hexagonal ordered Ti₂Sn₀.₅Si₀.₅N [#187] by PET-OMat-S (machine-learned potential) => lowest q = 0 optical phonon frequency ν_opt (minus sign if imaginary) 98.70 cm-1
tetragonal Ca₂Ir₃As₄ [#99] by DFT (PBEsol) => mean density of states in a window of roughly ±0.2 eV centred on E_F 0.391 states/eV per atom